DFT results

Compound, System, Method, Remark, "Log10 of the backward rate constant in s⁻¹ (300 °C, per site at unit coverages)"
reaction Mo(PhMe)2* + O* → Mo(PhMe)* + cyclo[C(CH3)(O)CHCHCHCHCH]* on Mo(110), -, harmonic transition-state theory on optB88-vdW//rev-vdW-DF2, "the same calculation in rev-vdW-DF2 missed its lab check on barriers; an adsorbate's ring lies on the surface, and has nearly left its metal; the path may rise further; only an estimate, as no saddle converged", -9.7
the reaction CH3CH2I* → CH3CHI* + H* on Rh(111) precovered with 9.9 F per nm², 1.01 nm² cell, harmonic transition-state theory on r²SCAN+rVV10//rev-vdW-DF2, the same calculation in rev-vdW-DF2 missed its lab check on clean surfaces' barriers; an adsorbed state may be short-lived; the slab's lower magnetic state isn't used, 8.5